Within GGA-PBEsol, the neutral Vac_Cl defect (site 3 of 3) in TlZnCl3 (Cc) (30-atom cell) is found to have a calculated gap between filled and empty levels of 0.656 eV.
The Ga_Sn defect (next to 1 Ge and 3 Sn) in Sn5Ge7 (P3) (1 in 15) was studied in r2SCAN meta-GGA, where its density of states within about 0.4 eV of the Fermi level equals 0.122 states/eV per atom.
Zr8IrPt15Ag8 (I-4m2) was studied in r2SCAN+SOC, where its density of states within about 0.4 eV of the Fermi level equals 0.364 states/eV per atom.
Ge substituting for Ga (site 2 of 2) in Ti4AuGa3 (P4/mmm) (1 in 12) was studied in BEEF-vdW, where its density of states within about 0.4 eV of the Fermi level equals 0.801 states/eV per atom.